Calculated properties

r2SCAN+rVV10 run on AsCu₃Te₄ (I4̄2m), interstitial B (remark: with the framework broken) finished: Eb of one added B atom = -1.79 eV
DFT-r2SCAN run on CaNi4Zn (P-6m2), interstitial B finished: Eb of one added B atom = -0.21 eV, volume change on inserting one B atom = 17.9 Å3, net spin moment change of the simulation cell after inserting one boron atom = -1.52 Bohr magnetons
DFT-r2SCAN run on iron trigallide (FeGa₃) (P4₂/mnm), interstitial B finished: Eb of one added B atom = -2.08 eV, volume change on inserting one B atom = 8.9 Å3, net spin moment change of the simulation cell after inserting one boron atom = 1 Bohr magnetons
DFT-r2SCAN run on C₃Nb₂V₂ (C2/m), interstitial B finished: Eb of one added B atom = -0.82 eV, volume change on inserting one B atom = 4.8 Å3, net spin moment change of the simulation cell after inserting one boron atom = 0.00 Bohr magnetons
DFT-r2SCAN run on ordered In₀.₅Ga₀.₅O (R3̄m), interstitial B (remark: may include the filling of a band) finished: Eb of one added B atom = -1.16 eV
DFT-r2SCAN run on C49 hafnium disilicide (Cmcm), interstitial B finished: Eb of one added B atom = -2.55 eV, volume change on inserting one B atom = 12.8 Å3, net spin moment change of the simulation cell after inserting one boron atom = 0.00 Bohr magnetons
DFT-r2SCAN run on Al₄C₅Ta₂ (R3̄m), interstitial B finished: Eb of one added B atom = -0.44 eV, volume change on inserting one B atom = 3.0 Å3, net spin moment change of the simulation cell after inserting one boron atom = 0.00 Bohr magnetons
DFT-r2SCAN run on Pd₆YZr (P4/mmm), interstitial B finished: Eb of one added B atom = 0.81 eV, volume change on inserting one B atom = 7.8 Å3, net spin moment change of the simulation cell after inserting one boron atom = 0.00 Bohr magnetons
DFT-r2SCAN run on Au₂CaMg₄ (P4₂/mnm), interstitial B finished: Eb of one added B atom = -1.95 eV, volume change on inserting one B atom = 10.0 Å3, net spin moment change of the simulation cell after inserting one boron atom = 0.00 Bohr magnetons
DFT-r2SCAN run on Cu₅Mg (R32), interstitial B (remark: sensitive to the k-mesh) finished: Eb of one added B atom = -1.07 eV
DFT-r2SCAN run on dinickel silicide (Ni₂Si) (Pnma), interstitial B finished: Eb of one added B atom = -1.91 eV, volume change on inserting one B atom = 10.6 Å3, net spin moment change of the simulation cell after inserting one boron atom = 0.00 Bohr magnetons
DFT-r2SCAN run on Y3AlN (Pm-3m), interstitial B finished: Eb of one added B atom = -0.94 eV, volume change on inserting one B atom = 8.7 Å3, net spin moment change of the simulation cell after inserting one boron atom = 0.00 Bohr magnetons